Q: What does DFT-PBE give for an atomically thin sheet of ordered MoS0.5Se1.5 (ε = +4% along the shortest lattice translation, zero transverse strain)?
A: The lowest ω_opt(Γ) (< 0 if imaginary) is 110.5 cm^-1.

Q: What does DFT (LDA) give for xanthoconite (silver thioarsenite)?
A: The hole effective mass (harmonic mean over directions) is 0.933 m_0.

Task: estimate the PBEsol+SOC result for Pt2In3 (P-3m1).
Answer: electronic DOS in a window of about ±0.2 eV centered on the Fermi energy 0.263 states/eV per atom

Task: estimate the DFT (LDA) result for ordered CdSe0.5Te0.5 (P3m1).
Answer: lowest ω_opt(Γ) (< 0 if imaginary) 29.45 cm^-1

Task: estimate the DFT-PBE result for an atomically thin sheet of ordered ReSe1.5S0.5 (under an in-plane biaxial strain of -0.75%) (remark: doubtful).
Answer: electron affinity 3.8 eV

Task: estimate the RPBE result for ordered Hf0.6Ti0.4N (C2/m).
Answer: electronic DOS in a window of about ±0.2 eV centered on the Fermi energy 0.396 states/eV per atom

Task: estimate the DFT-PBEsol result for a sheet of SbInSe2Te (+1% biaxial strain in its plane) (remark: without LO-TO splitting).
Answer: highest Γ-point phonon frequency 187 cm^-1

Task: estimate the rSCAN result for TaNbO5 (P1) (P1 order with 67% unlike pairs) (remark: doubtful: it includes the strain energy of another functional's geometry).
Answer: E_f -2.9 eV atom⁻¹